DFT results

ordered Hg0.25Cd0.75Se [No. 31] | r²SCAN+rVV10 | formation energy: -0.6 eV per atom
C16H20Cl2CuN4O10 [No. 2] | r²SCAN+rVV10 | formation energy: -0.2 eV per atom
C12H12FeO6 [No. 14] | r²SCAN+rVV10 | formation energy: -0.5 eV per atom
KUPuBr6 [P-31c] | r²SCAN+U | formation energy: -1.9 eV per atom
La3MgO [No. 44] | r²SCAN+rVV10 | formation energy: -1.2 eV per atom
K2CaCuBr5 [Cmc21] | r²SCAN+rVV10 | formation energy: -1.7 eV per atom
Na2Mg(H2P2O7)2·4H2O [No. 11] | r²SCAN+rVV10 | formation energy: -1.8 eV per atom
NaTlRuF6 [No. 149] | r²SCAN | formation energy: -2.3 eV per atom
Ir3Zn5 [No. 139] | r²SCAN | formation energy: -0.2 eV per atom
Y4MgIn2 [R-3m] | r²SCAN | formation energy: -0.4 eV per atom
La2Cu3Si5 [Ibam] | r²SCAN | formation energy: -0.5 eV per atom
Ta2MnAl3 [No. 194] | r²SCAN | formation energy: -0.4 eV per atom
Mn2Pd2PtCu2 [No. 12] | r²SCAN | formation energy: -0.4 eV per atom
ordered PdIn0.75Al0.25 [No. 146] | r²SCAN | formation energy: -0.6 eV per atom
SrY2Mg9 [No. 166] | r²SCAN | formation energy: -0.1 eV per atom
ScFeSi2 [No. 64] | r²SCAN | formation energy: -0.6 eV per atom
CsTlGeBr2Cl2 [No. 107] | r²SCAN+rVV10 | formation energy: -1.3 eV per atom
RbCaMnCl6 [No. 5] | r²SCAN+U+rVV10 | formation energy: -2.0 eV per atom
NaTlRuCl6 [No. 5] | r²SCAN+rVV10 | formation energy: -1.2 eV per atom
La4Fe3C5 [No. 12] | r²SCAN | formation energy: -0.2 eV per atom
Tl4AgF12 [I4/mmm] | r²SCAN | formation energy: -1.9 eV per atom
Mg6FeVO8 [No. 65] | r²SCAN+U | formation energy: -2.7 eV per atom
YTi4Ru5 [No. 123] | r²SCAN | formation energy: -0.7 eV per atom
Y4Sc2Zn3C3 [No. 15] | r²SCAN | formation energy: -0.4 eV per atom
ordered Ba0.5Sr0.5In0.5Ga0.5 [No. 38] | r²SCAN | formation energy: -0.5 eV per atom
Tl2OsCl6 [No. 12] | r²SCAN+rVV10 | formation energy: -1.0 eV per atom
La2AuIn [No. 123] | r²SCAN | formation energy: -0.7 eV per atom
LaMoN3 [No. 40] | r²SCAN | formation energy: -1.1 eV per atom
Tl2In3Br8 [No. 12] | r²SCAN+rVV10 | formation energy: -0.9 eV per atom
ScInAl2 [P4/mmm] | r²SCAN | formation energy: -0.4 eV per atom
ordered In2.5Ga0.5Sn2 [No. 123] | r²SCAN | formation energy: 0.1 eV per atom
LaMg6Ge2 [No. 123] | r²SCAN | formation energy: -0.3 eV per atom